First-principles data

compound	symmetry	system	theory	remark	surface energy σ [J/m²]
AuInSn	#166	(11-20)-oriented surface, 9.3 Å thick	DFT-PBEsol	-	0.60
NiCu5	#12	(010)-oriented surface, 7.2 Å thick	MACE-MPA-0 (machine-learned potential)	-	1.55
TiAl3-type VPd3	-	(100)-oriented surface, 7.6 Å thick	CHGNet 0.3.0 (machine-learned potential)	-	1.02
MgHgSeTe	R3m	(11-20) surface, 4.4 Å film	SevenNet-l3i5 (machine-learned potential)	-	0.16
Li2TaNbO6	R-3	(11-20) surface, 5.2 Å film	SevenNet-0 (machine-learned potential)	doubtful: the cells may differ in a second way, such as a distortion that only some of them made, so their differences needn't come from the stated change	0.66
InGa4AlN6	Cm	(010) surface, 4.9 Å film	DFT (LDA)	doubtful: it includes the strain energy of another functional's geometry	2.11
HfTiSi2	P21/m	(010) surface, 5.6 Å film	DFT (r2SCAN)	doubtful: it includes the strain energy of another functional's geometry	1.92
TiVO4	#119	(100)-oriented surface, 7.5 Å thick	DFT-PBE	-	0.41
PbCdSSe	R3m	(11-20) surface, 10.4 Å film	r²SCAN+rVV10	-	0.41
LaFeSi	#129	(100)-oriented surface, 10.1 Å thick	MACE-MPA-0 (machine-learned potential)	-	1.16
Bi2O2Se	#139	(101)-oriented surface, 7.5 Å thick	SevenNet-0+D3(BJ) (machine-learned potential)	-	0.68
PbCdTe2	#166	(11-20)-oriented surface, 8.8 Å thick	DFT (LDA)	doubtful: it includes the strain energy of another functional's geometry	0.38